Crystal  Space group  Theory  Result
triclinic C7H12Li2O11S  No. 2  r²SCAN+rVV10 shifted to the HSE06 gap  refractive index at long wavelengths 1.69; electronic permittivity 2.86; refractive index at 589 nm 1.73; birefringence at long wavelengths 0.272; birefringence at 589 nm 0.325; Abbe number 20
monoclinic K2(HCO3)F·H2O  No. 11  r²SCAN shifted to the HSE06 gap  onset of direct absorption at 1 per μm 7.77 eV; calculated onset above band gap 0.95 eV; onset of direct absorption at 10 per μm 8.64 eV; direct absorption at 589 nm 0.00 per μm; efficiency of an ideal solar cell 0.5 μm thick by direct absorption 0.0 %
monoclinic BaAgFeF7  No. 9  r²SCAN+U  mean electron mass 43.00 m_e
inverse Heusler Fe2CoSi  F-43m  r²SCAN  calculated band gap 0.0 eV
orthorhombic La2SbN  No. 62  r²SCAN+rVV10  electrons per atom (filled shells, Sb 5p) 3.8; band centre from the valence band top (filled shells, Sb 5p) -1.57 eV; electrons per atom (filled shells, N 2p) 3.8; band centre from the valence band top (filled shells, N 2p) -2.44 eV
monoclinic AgAuZn4  No. 12  r²SCAN  electrons per atom (filled shells, Ag 4d) 9.9; band centre from the Fermi level (filled shells, Ag 4d) -5.50 eV; electrons per atom (filled shells, Au 5d) 9.8; band centre from the Fermi level (filled shells, Au 5d) -5.25 eV; electrons per atom (filled shells, Zn 3d) 10; band centre from the Fermi level (filled shells, Zn 3d) -7.96 eV
tetragonal Ca2Pt3Ga4Si  No. 115  r²SCAN  unscreened plasma energy of free electrons 5.18 eV; least unscreened plasma energy over polarisations 3.12 eV; lowest plasmon 14.16 eV; plasmonic quality −ε1/ε2 at 633 nm 0.41; sunlight absorbed by an opaque piece 34 %; daylight through a 10 nm film 28 %
monoclinic Sn3O(PO4)3  No. 11  r²SCAN  mean Bader basin volume (Sn) 12.5 Å³; mean Bader basin volume (P) 2.9 Å³; mean Bader basin volume (O) 16.5 Å³